Simulation summary

r²SCAN run on Sr6LiMgIn4 in C2/m finished: density of electronic states g(E) within roughly 0.4 eV on either side of the Fermi level = 0.669 states/eV per atom, mixing energy relative to Sr3MgIn2 and Sr3LiIn2 in the Cmmm structure = -0.524 meV atom⁻¹
r²SCAN run on Ca2HfPt7P3 in F222, Co on the Pt site (site 2 of 4), sublattice concentration 1/14 finished: density of electronic states g(E) within roughly 0.4 eV on either side of the Fermi level = 0.351 states/eV per atom
r²SCAN run on Zr2PdSi2 in P4/mbm, neutral Si interstitial, 40-atom simulation cell finished: density of electronic states g(E) within roughly 0.4 eV on either side of the Fermi level = 0.333 states/eV per atom
MS-PBEl run on Ba3ZrTa2O9 in P4/mmm, Cl substituting for O (site 2 of 4), 1 in 18 finished: density of electronic states g(E) within roughly 0.4 eV on either side of the Fermi level = 0.209 states/eV per atom
vdW-DF-cx run on ZrNi5As in P4/mmm, Ga on the As site, sublattice concentration 1/4 finished: density of electronic states g(E) within roughly 0.4 eV on either side of the Fermi level = 0.396 states/eV per atom
SOGGA run on Ta5Ru6Ni in Immm, neutral Ru vacancy defect (next to 1 Ni, 5 Ru and 7 Ta), 24-atom simulation cell finished: density of electronic states g(E) within roughly 0.4 eV on either side of the Fermi level = 0.628 states/eV per atom
LDA run on CaPd2Ag4 in I4/mmm finished: density of electronic states g(E) within roughly 0.4 eV on either side of the Fermi level = 0.340 states/eV per atom
LDA run on MgCr6P4 in P-6m2 finished: density of electronic states g(E) within roughly 0.4 eV on either side of the Fermi level = 0.995 states/eV per atom, spin polarization near EF = -4.58 %, largest atomic spin magnetic moment = 0.689 Bohr magnetons
OFR2 run on Nb5BSi3 in P63/mcm, Ga substituting for B, 1 in 4 finished: density of electronic states g(E) within roughly 0.4 eV on either side of the Fermi level = 0.466 states/eV per atom
PBEsol run on Ti3TaC2 in P63/mmc, neutral Ti on the Ta site, 48-atom simulation cell finished: density of electronic states g(E) within roughly 0.4 eV on either side of the Fermi level = 0.603 states/eV per atom
BEEF-vdW run on HfZrTiNi4As3P in Pm (remark: doubtful: the average over energy may be far from the value at the Fermi level itself, and can even change the other way) finished: density of electronic states g(E) within roughly 0.4 eV on either side of the Fermi level = 0.417 states/eV per atom
r²SCAN run on PtNi2Si3 in R3m, Al on the Si site (site 1 of 3), sublattice concentration 1/12 finished: density of electronic states g(E) within roughly 0.4 eV on either side of the Fermi level = 0.381 states/eV per atom
LDA run on VCrGe2O8 in Imm2 finished: density of electronic states g(E) within roughly 0.4 eV on either side of the Fermi level = 0.260 states/eV per atom, spin polarization near EF = 94.76 %, largest atomic spin magnetic moment = 2.203 Bohr magnetons
HISS run on CaLa3Ti4O12 in Pm finished: density of electronic states g(E) within roughly 0.4 eV on either side of the Fermi level = 0.277 states/eV per atom
HSE06 run on TiRh6Al5 in Cmmm, neutral Al vacancy defect (site 3 of 3), 36-atom simulation cell finished: density of electronic states g(E) within roughly 0.4 eV on either side of the Fermi level = 0.206 states/eV per atom
LDA run on Nb2Co3Sn in P63/mmc finished: density of electronic states g(E) within roughly 0.4 eV on either side of the Fermi level = 1.391 states/eV per atom
PBEsol run on CuZnCr4S8 in I-4m2, neutral Cr vacancy defect, 28-atom simulation cell finished: density of electronic states g(E) within roughly 0.4 eV on either side of the Fermi level = 0.425 states/eV per atom, spin polarization near EF = 77.95 %, M_tot per cell = 16.05 Bohr magnetons, largest atomic spin magnetic moment = 2.590 Bohr magnetons
r²SCAN run on La2Pt3AuAl4 in P-4m2, neutral Pt vacancy defect (5-fold site), 40-atom simulation cell finished: density of electronic states g(E) within roughly 0.4 eV on either side of the Fermi level = 0.624 states/eV per atom
PBEsol run on PtNi3GeSi3 in R3, neutral Ge vacancy, 32-atom cell finished: density of electronic states g(E) within roughly 0.4 eV on either side of the Fermi level = 0.364 states/eV per atom
PBEsol run on NbCrTe5 in P21/m finished: density of electronic states g(E) within roughly 0.4 eV on either side of the Fermi level = 0.348 states/eV per atom, spin polarization near EF = 28.28 %, VRH shear modulus G = 19.43 GPa, VRH Young's modulus = 49.49 GPa, largest atomic spin magnetic moment = 2.907 Bohr magnetons, Poisson's ratio (Voigt–Reuss–Hill average) = 0.273
SG4 run on SrMgInAl2 in Imm2, Ca on the Sr site, sublattice concentration 1/9 finished: density of electronic states g(E) within roughly 0.4 eV on either side of the Fermi level = 0.311 states/eV per atom
r²SCAN run on Fr2KAgF6 in Fm-3m, neutral F vacancy, 30-atom cell finished: density of electronic states g(E) within roughly 0.4 eV on either side of the Fermi level = 0.430 states/eV per atom
LDA run on RuPt2Ni2Al5 in P4mm, Sn on the Al site (site 2 of 5), 20% Sn substitution finished: density of electronic states g(E) within roughly 0.4 eV on either side of the Fermi level = 0.410 states/eV per atom
MVS run on CaNb3O8 in Cm finished: density of electronic states g(E) within roughly 0.4 eV on either side of the Fermi level = 0.257 states/eV per atom